DFT-PBEsol predicts that a sulfur-for-fluorine substitution (6-fold site) in tetragonal K$_2$ZnF$_4$ [I4/mmm] (1 in 20) has a ΔE$_{sub}$ of 5.62 eV.
DFT (r2SCAN) predicts that a cadmium-for-cobalt substitution in cubic Ba$_2$CoPtO$_6$ [Fm-3m] (1 in 4) (remark: not the ground state; doubtful: the run may have ended in a false, metastable or unconverged electronic or spin state) has a ΔE$_{sub}$ of 1.04 eV.
DFT-PBEsol gives Sn substituting for Bi in YTl2BiS4 [P2/m] (1 in 4) a ΔE$_{sub}$ of 0.28 eV.
hybrid DFT (HSE06) predicts that a P dopant on a N site (P_N) (site 3 of 6) in Nb6WCN6 [Cm, #8] (substitution level 1/12) has a ΔE$_{sub}$ of 2.66 eV.
DFT (r2SCAN) gives a lead-for-indium substitution in hexagonal Ti$_5$In$_3$ [P6$_3$/mcm] (1 in 12) a ΔE$_{sub}$ of -0.13 eV.
DFT (r2SCAN) predicts that Pt substituting for Ni in CaNi4Sn2 [I4/mcm] (1 in 16) has a ΔE$_{sub}$ of -0.66 eV.
DFT-PBEsol predicts that Mg substituting for Ag in NaAgO [Cmme] (1 in 8) has a ΔE$_{sub}$ of -1.52 eV.
MACE-MPA-0 (machine-learned potential) predicts that a gallium-for-platinum substitution (site 1 of 3) in trigonal Pt$_3$Ni$_2$CuAl$_9$ [P3m1] (1 in 9) has a ΔE$_{sub}$ of 2.65 eV.
DFT-PBEsol predicts that Y substituting for Sc (11-fold site) in Sc6RuTe2 [P31m] (1 in 18) has a ΔE$_{sub}$ of -0.13 eV.
DFT-PBEsol gives Pb substituting for Al (next to 2 N) in Ga3Al2N2As3 [Cm] (1 in 8) (remark: doubtful) a ΔE$_{sub}$ of 1.96 eV.
hybrid DFT (HSE06) predicts that a sulfur-for-selenium substitution (next to 4 Ag and 2 Bi) in monoclinic Ag$_3$BiSe$_4$ [C2/m] (1 in 16) (remark: doubtful: it includes the strain energy of another functional's geometry) has a ΔE$_{sub}$ of 0.24 eV.
DFT (r2SCAN) predicts that As substituting for Sn (site 2 of 3) in Pd5Sn7 [I4mm] (1 in 21) has a ΔE$_{sub}$ of 0.44 eV.
vdW-DF predicts that a titanium-for-yttrium substitution (9-fold site) in monoclinic Y$_2$I$_3$ [C2/m] (1 in 12) (remark: doubtful: it includes the strain energy of another functional's geometry) has a ΔE$_{sub}$ of 1.54 eV.
hybrid DFT (HSE06) gives a ruthenium-for-germanium substitution in MgGeO$_3$ ilmenite (1 in 8) (remark: doubtful: it includes the strain energy of another functional's geometry) a ΔE$_{sub}$ of 2.61 eV.
PET-OMat-S (machine-learned potential) gives an indium-for-cadmium substitution (site 2 of 4) in trigonal Cd$_4$Zn$_2$S$_3$Te$_3$ [P3m1] (1 in 12) a ΔE$_{sub}$ of 0.66 eV.
MACE-MPA-0 (machine-learned potential) predicts that an aluminum-for-boron substitution in hexagonal GdRu$_3$B$_2$ [P6/mmm] (1 in 12) has a ΔE$_{sub}$ of 1.02 eV.